- W2RuAl5 [P4/mmm], +3.38% shear strain between [100] and [001]: PBEsol density of states within about 0.2 eV of the Fermi level 0.562 states/eV per atom, shear stress 3.362 GPa